r2SCAN meta-GGA gives Sc2CuAl9 [P4/mmm] an average atomic basin volume of scandium from Bader analysis of 11.5 Å³, an average atomic basin volume of copper from Bader analysis of 16.9 Å³ and an average atomic basin volume of aluminum from Bader analysis of 17.3 Å³.

r2SCAN meta-GGA gives Au₂AgIn [No. 59] an unscreened free-electron (Drude) plasma energy of 8.08 eV, a minimum unscreened ħω_p over polarizations of 7.80 eV, a localized surface plasmon resonance quality factor −ε_1/ε_2 at 633 nm of 1.1, a fraction of incident sunlight absorbed by an opaque specimen of 21 %, a visible light transmission (VLT) through a 10 nm film of 28 % and a bandwidth of hyperbolic dispersion of 0.00 eV.

r2SCAN meta-GGA gives GdAuO3 [Pbcm] a m_e* of 2.80 m_e.

r2SCAN meta-GGA gives Gd2TeO6 [P212121] an average atomic basin volume of gadolinium from Bader analysis of 14.7 Å³, an average atomic basin volume of tellurium from Bader analysis of 8.5 Å³ and an average atomic basin volume of oxygen from Bader analysis of 14.2 Å³.

r2SCAN meta-GGA predicts that Ta₆NiGa₂ [No. 189] has a Drude plasma energy ħΩ_p of 3.07 eV, a root-mean-square Fermi velocity of 3.43 ×10⁵ m/s, a ρ_0 × λ of 19.9 ×10⁻¹⁶ Ω m², a smallest principal plasma frequency of 1.66 eV, a highest plasma frequency ω_p in any direction of 4.77 eV and a ρλ along the most favorable axis of 8.57 ×10⁻¹⁶ Ω m².

r2SCAN+rVV10 gives Zn₂(O₂)F₄ [No. 12] a m_e* of 18.00 m_e.

r2SCAN + spin-orbit coupling gives ScZrTaO₆ [No. 102] an electronic band gap at the r2SCAN+SOC level of 3.80 eV.

r2SCAN meta-GGA predicts that Na2CuSi4O10 [P-1] has a 44 component of the elastic stiffness tensor in Voigt notation of 24.7 GPa, a 55 component of the elastic stiffness tensor in Voigt notation of 37.9 GPa, a 66 component of the elastic stiffness tensor in Voigt notation of 39.5 GPa, a 14 component of the elastic stiffness tensor in Voigt notation of -1.2 GPa, a 15 component of the elastic stiffness tensor in Voigt notation of 12.4 GPa and a 16 component of the elastic stiffness tensor in Voigt notation of -9.5 GPa.

r2SCAN meta-GGA gives HfCoIr [Imma] a rigidity modulus of 99.2 GPa, a tensile modulus of 259 GPa, a Poisson ratio of 0.31, a density of 15.6 g cm⁻³, an incompressibility K of 222 GPa and a universal anisotropy index A^U of 0.36.

r2SCAN+U+rVV10 gives TlGeVBr₆ [No. 149] a magnitude of the V spin magnetic moment with spin-orbit coupling of 1.91 μB and a net spin magnetisation including spin-orbit coupling of 2.00 μB per formula unit.

r2SCAN meta-GGA predicts that LaNi₂Pt [No. 166] has a shortest Ni–Ni bond length of 2.56 Å, a shortest Ni–Pt bond length of 2.57 Å, a shortest La–Ni bond length of 2.95 Å and a shortest La–Pt bond length of 2.99 Å.

r2SCAN meta-GGA predicts that Sc₄N₃F₂ [No. 12] has a rigidity modulus of 80.8 GPa, a tensile modulus of 202 GPa, a Poisson ratio of 0.25, a density of 3.81 g cm⁻³, an incompressibility K of 133 GPa and a universal anisotropy index A^U of 0.75.

r2SCAN+U shifted to the HSE06 gap predicts that MnOF [No. 12] has a static index of refraction (electronic only) of 1.97, an ε_∞ of 3.86, a refractive index at a wavelength of 589 nm of 2.03, a long-wavelength Δn of 0.476, an optical birefringence at 589 nm of 0.529 and a V_d of 19.

HSE06 hybrid DFT gives Rb₃Tl₃AgCl₈ [No. 12] a maximum absolute local magnetic moment on Ag (atomic-sphere integration) of 0.43 μB and a maximum absolute local magnetic moment on Cl (atomic-sphere integration) of 0.13 μB.

r2SCAN meta-GGA gives SrCaCuO₃ [No. 12] a bulk modulus K of 116 GPa.

r2SCAN meta-GGA predicts that ZnAs₂O₄ [No. 135] has a number of 3d electrons per zinc atom in filled states of 9.9, a centroid of the occupied Zn 3d PDOS (E_VBM = 0) of -4.49 eV, a number of 4s electrons per arsenic atom in filled states of 1.4, a centroid of the occupied As 4s PDOS (E_VBM = 0) of -7.21 eV, a number of 4p electrons per arsenic atom in filled states of 1.7 and a centroid of the occupied As 4p PDOS (E_VBM = 0) of -3.95 eV.